Co$_{2}$Fe$_{6}$NiPt$_{3}$ (Amm2, No. 38) by EAM (force field) => compression modulus 168 GPa
LuNi2 Laves phase (Fd-3m), on the lattice of PuNi2 by MACE-MPA-0 (machine-learned potential) => compression modulus 110 GPa